Compound  Symmetry  System  Method  Quadrupole splitting (Au) [mm/s]  Field gradient Vzz (Au) [×10²¹ V/m²]  Field gradient's asymmetry (Au)
SrLaAuTe3  #63  197Au Mössbauer spectrum  r2SCAN+rVV10  -0.81  -6.81  0.88